Formula; System; Method; Ni-Cl bond length within the adsorbate [Å]
Ni(tmeda)Cl adsorbed on Al-terminated Ni2Al3(10-11); tmeda: tetramethylethylenediamine; rev-vdW-DF2; 2.42